Si, substitutional N complexed with substitutional S, charge 0, C3v symmetry
functional: PBEsol at r2SCAN's lattice
⟨d(N–Si)⟩ (defect N, 3 neighbors, 64-site cell, 1 k-point): 1.830 Å
⟨d(S–Si)⟩ (defect S, 3 neighbors, 64-site cell, 1 k-point): 2.314 Å

gaseous NiO(OH)⁺, quintet, cation of: hydroxooxonickel
functional: ωB97M-V//ωB97X-D3(BJ)
remark: the singlet is spin-contaminated, so the true gap may differ much; a ground state's spin is unsure
ΔE_elec(singlet − quintet): 0.03 eV

α-quartz SiO2 in P3_221, substitutional Sc impurity at the Si site, in its lowest form at each charge
functional: HSE06
remark: not checked against measurements
minimum eigenvalue of the elastic dipole tensor P(q = -1), electron chemical potential at the VBM (positive for a defect that expands the host): 0.3 eV
elastic dipole P_mid (intermediate eigenvalue, positive for outward expansion of the crystal), charge -1, E_F = VBM: 4.0 eV
maximum eigenvalue of the elastic dipole tensor P_ij for q = -1 and E_F = E_VBM (positive = expansive): 9.9 eV

atomic I on Cu(111)
functional: rev-vdW-DF2
ΔZPE_ads: 0.01 eV
q_Bader(ads): -0.25 e
adsorbate-induced work function change, one adsorbate per 0.9 nm²: -0.12 eV
highest unscaled harmonic adsorbate frequency ω_max: 110 1/cm